Calculated properties

reaction step from Al(CH<sub>3</sub>)<sub>2</sub>* and MoF<sub>6</sub>* to Al(CH<sub>3</sub>)<sub>2</sub>F* and MoF<sub>5</sub>* on the Mo(111) facet by rev-vdW-DF2 (remark: this method missed its lab check; a lower minimum lies just before the saddle; the top lies below the separated reactants or products) → activation energy E<sub>a</sub> (reference: reactants adsorbed separately) -1.12 eV
reaction H2* + F* → HF* + H* on Ru(0001) precovered with 5.9 I per nm², slab area 1.02 × 10⁻¹⁴ cm² per cell by rev-vdW-DF2 (remark: this method missed its lab check on clean surfaces' barriers; the barrier may be too high, as the path starts above the reactants' lowest state) → activation energy E<sub>a</sub> (reference: reactants adsorbed separately) 0.92 eV, E<sub>a</sub>,rev (from separately adsorbed products) 0.67 eV, ΔE<sub>TS</sub> relative to the clean surface (gas-phase reference for both) 0.48 eV